Calculated properties

| Compound | Symmetry | Case | Method | Remark | Result |
|---|---|---|---|---|---|
| hydrogen interstitial (H_i) in a-In-Ga-Zn-O with In:Ga:Zn = 5:1:6 | - | realization no. 6 of the 162-atom cell, electron chemical potential at the CBM, atomic reference ½H2 | HISS | a learned potential made the glass; the activation energy is too high, to judge by measurements | lowest formation energy plus long-range migration barrier (charge +1) 0.31 eV |
| amorphous indium gallium zinc oxide with an atomic ratio of In:Ga:Zn = 2:1:2 | - | Ga atom (bonded to 4 O; 3.16 Å from the defect) at two interstitial H from a split H2 (charge 0; as one H on metal and a hydroxyl; the metals nearest to either H are Zn at 1.6 Å, In at 2.7 Å, In at 2.8 Å, Zn at 2.8 Å and In at 3.1 Å) | HSE06 on r²SCAN geometries | such values missed their lab check; a learned potential made the glass; the sign means little, as η is near 1 | quadrupole coupling C_Q of ⁷¹Ga -18.9 MHz |
| clean Ru(10-10) | - | recoil ejection of Ru from the surface, outermost Ru atom (8 Ru–Ru bonds to the surface) given a recoil energy of 8.388 eV along the outward normal, 0.92 nm² cell, 0 K, single trajectory | r²SCAN molecular dynamics | - | rise of the Ru (at 14.47 fs) 0.56 Å; rise of the Ru (at 26.91 fs) 1.01 Å; rise of the Ru (at 43.72 fs) 1.54 Å; rise of the Ru (at 63.71 fs) 2.07 Å; rise of the Ru (at 84.07 fs) 2.52 Å; rise of the Ru (at 114.57 fs) 3.04 Å |
| gas-phase proton-transfer reaction Ti(NH2)2Br2 + NH3 → Ti(NH2)3Br + HBr | - | - | PBE0-D3(BJ)//ωB97X-D3(BJ) | the same calculation in ωB97M-V missed its lab check on transition metals' reaction enthalpies | reaction enthalpy at 298 K 81.1 kJ/mol |
| surface reaction CO2(a) → CO(a) + O(a) on Ir(211) at a pre-existing CO coverage of 7.3 nm⁻² | - | supercell area of 1.09 nm² | RPBE//rev-vdW-DF2 | the layer rearranges into a higher form than its reference, and a lower one may exist; the layer has a lower arrangement that the search missed; the barrier may be too high, as the path starts above the reactants' lowest state; counts from the reactant's rearranged layer | reverse activation barrier from the separately adsorbed products 1.64 eV |
| α-Al2O3 | R-3c | La on Al's site next to Si on Al's site, charge 0, spin 1/2, about C1 symmetry, nucleus: O with 1 Si at 1.72 Å and 3 Al at 1.92 to 2.09 Å, 1.72 Å from the atom with the most spin | PBEsol on HSE06 geometries | this charge is never the stable one | isotropic ¹⁷O hyperfine coupling a -69.0 MHz; axial ¹⁷O hyperfine coupling b (A∥ = a + 2b) -6.20 MHz; net spin on the atom (in its Voronoi cell) 0.041 electrons |
| a-In-Ga-O (cation ratio In:Ga = 1:1) | - | O atom (bonded to 1 In and 2 Ga at 1.83 to 2.11 Å), pristine, quenched model 6 | HSE06 on r²SCAN geometries | such values missed their lab check; a learned potential made the glass | quadrupole coupling C_Q of ¹⁷O 5.53 MHz |
| unpassivated (110) face of rutile-structured SnO2 | - | ordered monolayer of the carboxylic acid C3H6O2 (R-COOH → RCOO* + H*, R = ethyl, H* on a surface anion) | BEEF-vdW on rev-vdW-DF2 geometries | not checked against measurements; sensitive to the slab's thickness; a small difference, which magnifies errors | reaction energy per added molecule (on going from 2.33 to 3.11 per nm², negative if favourable) -1.5 eV |
| additional Ar atom in a-Ta4N5 | - | in one cell, at the most stable site, with nearby atoms Ta 2.64, N 2.76, Ta 2.95, N 2.96, N 3.03, N 3.03, Ta 3.23, Ta 3.37 Å away | DFT-r2SCAN | a most stable site has a host atom moved to another place, and a lower one may have been missed; a learned potential made the glass | Bader charge of Ar -0.06 e; rough partial volume of Ar 19.3 Å³; largest displacement of a host atom (one of N) 2.84 Å |
| SiC | No. 216 | Ta on Si's site at the C core of the 90° Shockley partial, Burgers vector 1/6⟨112⟩, line along ⟨110⟩, glide plane (111), core structure: glide set, with the double-period reconstruction, one defect per 12.3 Å of line | DFT-r2SCAN | this method missed its lab check in Si | binding energy to the dislocation (positive if they attract, Fermi level 0.52 eV above the valence band) 0.94 eV; binding energy to the dislocation (positive if they attract, Fermi level 1.72 eV above the valence band) 2.16 eV |
| amorphous indium gallium zinc oxide with an atomic ratio of In:Ga:Zn = 3:1:1 | - | In atom (bonded to 6 O; 2.58 Å from the defect) at interstitial H (charge +1; as a hydroxyl; nearest metals In at 2.6 Å, In at 2.6 Å, In at 2.6 Å, Ga at 2.7 Å and In at 2.8 Å) | LAK on r²SCAN geometries | such values missed their lab check, which had only other elements; a learned potential made the glass; includes a lasting rearrangement of the glass | quadrupole coupling C_Q of ¹¹⁵In 161 MHz |
| OH/H-terminated Si0.5Ge0.5(100) (OH on Si and H on Ge in each dimer, alternating sides of the row) | - | etch step (*Ge)2(*GeH)Si(OH) + HF(g) + H2O(g) → (*Ge)2SiF(OH) + *GeH2 + H2O(g) (HF breaking the Si-Ge dimer bond, with H2O as the proton's relay), at the Si atom initially bonded to one O (1.66 Å) and three Ge (2.39, 2.39, 2.46 Å), 2.46 Å bond cleaved, 1.22 nm² surface cell | transition-state theory on rev-vdW-DF2//r²SCAN+rVV10 | r2SCAN+rVV10 missed its lab check on barriers; one random arrangement of the alloy | log10 of the rate constant of crossing the barrier in s⁻¹ (from the adsorbed state, 25 °C) -2.8; log10 of the rate constant of crossing the barrier in s⁻¹ (from the adsorbed state, 250 °C) 2.8; log10 of the rate constant of crossing the barrier in s⁻¹ (from the adsorbed state, 600 °C) 5.7 |